Task: estimate the r2SCAN+rVV10 shifted to the HSE06 gap result for C$_{19}$H$_{16}$N$_{2}$O (P$\bar{1}$).
Answer: n (λ = 589 nm, E at 41° to c) 1.68, refractive index at 589 nm for light polarized at 45° to a 1.87 and n (λ = 589 nm, E at 51° to c) 2.09

Task: estimate the r2SCAN+U+rVV10 shifted to the HSE06 gap result for Br$_{3}$Ti (P$\bar{1}$).
Answer: n (λ = 589 nm, E at 54° to c) 2.09, n (λ = 589 nm, E at 30° to b) 2.19 and refractive index at 589 nm for light polarized at 26° to a 2.35

Task: estimate the r2SCAN+U shifted to the HSE06 gap result for CaCrF$_{6}$K (P$\bar{3}$1c).
Answer: refractive index at 589 nm (E ⊥ c) 1.43 and refractive index at 589 nm for light polarized along c 1.40

Task: estimate the r2SCAN+U shifted to the HSE06 gap result for F$_{6}$NiPd (R$\bar{3}$).
Answer: refractive index at 589 nm (E ⊥ c) 2.01 and refractive index at 589 nm for light polarized along c 2.06

Task: estimate the r2SCAN+U shifted to the HSE06 gap result for AgFeO$_{2}$ (C2/c).
Answer: real part of the refractive index for E ∥ b at 589 nm 2.63, 589 nm index of refraction with vibration direction approximately normal to (100) 2.64 and n (λ = 589 nm, E at 4° to c) 2.79

Q: What does r2SCAN+rVV10 shifted to the HSE06 gap give for C$_{11}$H$_{13}$NO$_{3}$S (P$\bar{1}$)?
A: The n (λ = 589 nm, E at 29° to b) is 1.54, the refractive index at 589 nm for light polarized at 33° to a is 1.84 and the n (λ = 589 nm, E at 16° to c) is 1.93.

Q: What does r2SCAN shifted to the HSE06 gap give for B$_{2}$Bi$_{4}$O$_{9}$ (P2$_{1}$/c)?
A: The real part of the refractive index for E ∥ b at 589 nm is 2.25, the n (λ = 589 nm, E at 43° to c) is 2.27 and the refractive index at 589 nm for light polarized at 44° to a is 2.29.

Q: What does r2SCAN shifted to the HSE06 gap give for Rb2Li2PdO4 (C2/m)?
A: The n (λ = 589 nm, E at 6° to c) is 2.12, the 589 nm index of refraction with vibration direction approximately normal to (100) is 2.34 and the real part of the refractive index for E ∥ b at 589 nm is 2.45.

Task: estimate the r2SCAN+U+rVV10 shifted to the HSE06 gap result for Cl$_{4}$LiMnTl (P2$_{1}$/m).
Answer: real part of the refractive index for E ∥ b at 589 nm 1.90, refractive index at 589 nm for light polarized at 9° to a 1.90 and index of refraction at 589 nm almost perpendicular to the ab-plane 1.97

Q: What does r2SCAN+U+rVV10 shifted to the HSE06 gap give for C$_{8}$H$_{16}$Mn$_{3}$N$_{6}$O$_{16}$ (P$\bar{1}$)?
A: The n (λ = 589 nm, E at 22° to b) is 1.47, the n (λ = 589 nm, E at 29° to c) is 1.76 and the refractive index at 589 nm for light polarized at 34° to a is 1.77.

Task: estimate the r2SCAN shifted to the HSE06 gap result for O$_{7}$Sm$_{3}$Ta (C222$_{1}$).
Answer: n$_{a}$(589 nm) 2.06, real part of the refractive index for E ∥ b at 589 nm 2.07 and refractive index at 589 nm for light polarized along c 2.01

Task: estimate the r2SCAN shifted to the HSE06 gap result for Bi$_{6}$MoO$_{18}$Ti$_{3}$ (P1).
Answer: n (λ = 589 nm, E at 45° to c) 2.48, n (λ = 589 nm, E at 44° to b) 2.52 and refractive index at 589 nm for light polarized at 6° to a 2.57

Q: What does r2SCAN+rVV10 shifted to the HSE06 gap give for CsNaPRb (P$\bar{3}$m1)?
A: The refractive index at 589 nm (E ⊥ c) is 3.19 and the refractive index at 589 nm for light polarized along c is 2.96.

Q: What does r2SCAN shifted to the HSE06 gap give for rutile ZnF2 (P42/mnm)?
A: The refractive index at 589 nm (E ⊥ c) is 1.50 and the refractive index at 589 nm for light polarized along c is 1.53.
Measurements on it find a refractive index of 1.502 (rutile, at 589 nm, in the basal plane) and a refractive index of 1.525 (at 589 nm, along c).

Q: What does r2SCAN+rVV10 shifted to the HSE06 gap give for C$_{18}$H$_{17}$Cl$_{2}$NO$_{5}$ (P1)?
A: The refractive index at 589 nm for light polarized at 50° to a is 1.67, the refractive index at 589 nm for light polarized at 49° to a is 1.78 and the n (λ = 589 nm, E at 34° to b) is 1.92.

Q: What does r2SCAN shifted to the HSE06 gap give for Cl$_{3}$O$_{6}$Pr$_{3}$W (P6$_{3}$/m)?
A: The refractive index at 589 nm (E ⊥ c) is 2.10 and the refractive index at 589 nm for light polarized along c is 2.19.